Q: What does r2SCAN+rVV10 give for trigonal tantalum tungsten molybdenum selenide (Ta2WMoSe8) [P3m1]?
A: The volume per atom is 21 A^3/atom.

Q: What does PBEsol give for hexagonal Mn-Cu-Ga compound MnCuGa [P63/mmc] (under biaxial strain of +0.8% in the (11-20) plane)?
A: The volume per atom is 13 A^3/atom.

Q: What does WC give for CrB-type YSi (-1.5% strain applied along the [010] axis)?
A: The volume per atom is 21 A^3/atom.

Q: What does MACE-MPA-0 (machine-learned potential) give for tetragonal Ni-Au-Cu compound Ni2AuCu3 [P4/mmm]?
A: The volume per atom is 13 A^3/atom.

Q: What does LDA give for Hg4SeTe3 [I-42m]?
A: The volume per atom is 32 A^3/atom.

Task: estimate the r2SCAN+SOC result for RbSrRhF6 [P312].
Answer: volume per atom 17 A^3/atom

Task: estimate the PBEsol result for monoclinic SnCuYSe2S [Cc] (under biaxial strain of +1.2% in the (100) plane).
Answer: volume per atom 23 A^3/atom

Q: What does r2SCAN give for tetragonal Ru4Ca2Sr2Si3Ge [I4mm]?
A: The volume per atom is 22 A^3/atom.